1. Bi$_{2}$Sb$_{4}$STe$_{8}$ in Cm, no. 8: r2SCAN+D3(BJ) direction-averaged hole mass m$_{h}$ (harmonic mean) 0.140 mₑ
2. Hg$_{2}$Mg$_{2}$TeSe$_{3}$ in Pm, no. 6: r²SCAN (remark: doubtful) direction-averaged hole mass m$_{h}$ (harmonic mean) 0.266 mₑ
3. γ-cesium lead triiodide: r²SCAN direction-averaged hole mass m$_{h}$ (harmonic mean) 0.997 mₑ
4. MgPbAsO$_{4}$Cl in C2/c, no. 15: PBEsol (remark: doubtful) direction-averaged hole mass m$_{h}$ (harmonic mean) 2.371 mₑ